{"compound": "GeSb2Se4", "system": "sheet, +2% uniaxial strain in its plane, at right angles to a shortest lattice vector", "method": "DFT-LDA", "remark": "doubtful", "WF [eV]": 4.96}